DFT results

Compound & Space group & System & Theory & Remark & Mean electron effective mass [m_e] & experiment \\
\hline
rhombohedral MgZn$_{4}$S$_{5}$ & R3m & biaxial ε$_{∥}$ = +3%, (0001) plane & PBE+D3(BJ) & - & 0.18 & - \\
WMoTe4 & P-6m2 & +4.5% biaxial strain in the (0001) plane & GLLB-SC & - & 0.65 & - \\
monoclinic Sn$_{4}$S$_{5}$Se$_{3}$ & Cm & biaxial ε$_{∥}$ = -1%, (001) plane & DFT-LDA & - & 0.34 & - \\
Cd3Ga2SnO8 & Cm & +2.4% biaxial strain in the (001) plane & PBE+D3(BJ) & - & 0.15 & - \\
trigonal MgZn$_{2}$Se$_{3}$ & P3m1 & keeping the MgZn$_{2}$S$_{3}$ lattice & mBJ & - & 0.23 & - \\
YSc2In2N5 & R3m & +3% biaxial strain in the (0001) plane, other dimensions held & WC & - & 0.57 & - \\
monoclinic Bi$_{2}$Sb$_{2}$S$_{3}$Te$_{3}$ & Cm & +2% (010) biaxial strain, out-of-plane dimension fixed & PBE+D3(BJ) & - & 0.18 & - \\
cubic Na$_{2}$TaNbO$_{6}$ & Fm-3m & - & LAK & - & 0.45 & - \\
tetragonal Zn$_{7}$S$_{5}$Se$_{2}$ & I-4m2 & under +2.25% shear between [001] and [100] & PBEsol+D3 & - & 0.15 & - \\
orthorhombic BaSrHfZrO$_{6}$ & Pmmm & under +0.75% shear between [001] and [010] & DFT (PBEsol) & doubtful: the cells may differ in a second way, such as a distortion that only some of them made, so their differences needn't come from the stated change & 0.48 & - \\
trigonal ScCu$_{2}$InO$_{4}$ & P-3m1 & -1% uniaxial deformation along [1-100] & DFT (PBE) & - & 0.48 & - \\
monoclinic AsB$_{3}$O$_{6}$ & C2 & - & DFT-LDA & - & 1.22 & - \\
tetragonal Ba$_{2}$PbHfO$_{6}$ & P4/mmm & - & DFT (PBE) & doubtful & 0.25 & - \\
monoclinic GeSi$_{3}$ & Cm & - & GFN1-xTB (tight binding) & doubtful & 0.40 & - \\
tetragonal SbAlO$_{3}$ & P4mm & keeping the SbFeO$_{3}$ lattice & DFT (r2SCAN) & - & 0.35 & - \\
rhombohedral Sc$_{3}$InN$_{4}$ & R-3m & +2.4% uniaxial deformation along [1-100] & DFT (PBE) & doubtful & 0.43 & - \\
tetragonal CuGaI$_{4}$ & I-4 & +2.25% (001) biaxial strain, out-of-plane dimension fixed & GLLB-SC & - & 0.94 & - \\
cubic CsPbBr3 & Pm-3m & - & LAK & - & 0.25 & - \\
rhombohedral InAlO$_{3}$ & R32 & biaxial ε$_{∥}$ = +0.5%, (0001) plane & PBE+D3(BJ) & - & 0.26 & - \\
orthorhombic PbBi$_{2}$TiO$_{6}$ & Pmm2 & - & DFT (PBEsol) & - & 0.55 & - \\
orthorhombic CSiO$_{4}$ & Imm2 & 7.5 GPa & DFT (r2SCAN) & - & 0.66 & - \\
orthorhombic tantalum(V) oxide & Cmmm & biaxial ε$_{∥}$ = -1%, (001) plane & rev-vdW-DF2 & doubtful & 0.40 & - \\
tetragonal Li$_{2}$TaNbO$_{6}$ & P4/m & - & DFT (PBEsol) & - & 0.44 & - \\
orthorhombic Mg$_{3}$Cd$_{3}$Zn$_{2}$O$_{8}$ & Pmm2 & biaxial ε$_{∥}$ = +1.5%, (001) plane & DFT (r2SCAN) & - & 0.23 & - \\
high tridymite (silicon dioxide) & - & +2.4% uniaxial deformation along [11-20] & DFT (PBEsol) & - & 0.57 & SiO2 (amorphous): electron mass = 0.5 m_e (film, tunnelling effective mass, thermally grown thin oxide, Fowler-Nordheim tunnelling) \\
LaYAl2O6 & I-42m & - & rSCAN & - & 0.63 & - \\
rhombohedral GaFe$_{3}$O$_{6}$ & R3 & keeping the InFe$_{3}$O$_{6}$ lattice & DFT (PBE) & doubtful & 2.85 & - \\
rhombohedral BaSc$_{2}$HfO$_{6}$ & R32 & - & vdW-DF-C09 & - & 0.48 & - \\
Ge3Si3N8 & Pm & - & DFT-LDA & - & 0.44 & - \\
rhombohedral GeSi$_{2}$N$_{4}$ & R3m & 4 GPa & DFT (r2SCAN) & - & 0.36 & - \\
orthorhombic SnGeSSe & Pmc2$_{1}$ & biaxial ε$_{∥}$ = +1%, (001) plane & rev-vdW-DF2 & - & 0.28 & - \\
In3GaAlP5 & Imm2 & - & DFT (PBEsol) & - & 0.10 & - \\